Simulation summary

Ta (space group Im-3m), K on Ta's site | r2SCAN | Bader charge of K 0.43 e | magnetic moment of K 0 μB | relaxation volume 10.0 Å³ | shortest K-Ta distance 3.00 Å